Calculated properties

[r²SCAN] Ge₃Si₂C₃ (P3m1, #156) (remark: doubtful: it includes the strain energy of another functional's geometry): heat of formation = 1.1 eV/atom
[LDA] CdCrTe₂ (R3m, #160) (remark: doubtful: it includes the strain energy of another functional's geometry): heat of formation = 0.1 eV/atom
[PW91] ZrSiSe₄ (Cmmm, #65): heat of formation = -0.6 eV/atom
[GGA-PBEsol] TiPtSe₂Te₂ (P3̄m1, #164) (remark: doubtful: it includes the strain energy of another functional's geometry): heat of formation = -0.7 eV/atom
[rev-vdW-DF2] NbTi₃O₈ (C2/m, #12) (remark: doubtful: it includes the strain energy of another functional's geometry): heat of formation = -3.1 eV/atom
[RPBE] CrRuPt2Cd2 (R3m) (remark: doubtful: it includes the strain energy of another functional's geometry): heat of formation = 0.3 eV/atom
[GGA-PBE] BiRuTi₂O₆ (R3, #146) (remark: doubtful: it includes the strain energy of another functional's geometry): heat of formation = -1.9 eV/atom
[GGA-PBEsol] TaS₂, sheet: heat of formation = -1.1 eV/atom
[GGA-PBE] KBiHf₂O₆ (Amm2, #38) (remark: doubtful: it includes the strain energy of another functional's geometry): heat of formation = -2.7 eV/atom
[r²SCAN] Zr₃Nb₃CN₅ (Cm, #8) (remark: doubtful: it includes the strain energy of another functional's geometry): heat of formation = -1.4 eV/atom
[GGA-PBE] Cd2SeTe (P-6m2): heat of formation = -0.3 eV/atom
[GGA-PBE] LuNbO₄ (P4̄m2, #115): heat of formation = -2.9 eV/atom